Formula	Symmetry	System	Theory	Result
monoclinic CaMg$_3$Se$_4$	Cm, No. 8	-2.4% uniaxial strain along [010]	GGA-PBEsol	elastic strain energy 1.659 meV/atom; uniaxial tensile stress (negative in compression) -0.793 GPa
monoclinic TaSn$_3$S$_5$Se$_3$	Pm, No. 6	-	GGA-PBEsol	density of states within about 0.4 eV of the Fermi energy 0.193 states/eV per atom
rhombohedral Hg$_2$Zn$_4$S$_5$Se	R3m, No. 160	+2% biaxial strain in the (0001) plane, other dimensions held	optB88-vdW	calculated lowest direct bandgap 0.413 eV
cubic Mg$_4$Zn$_3$CdIn$_4$	P-43m, No. 215	-	HSE	enthalpy of formation -0.04 eV/atom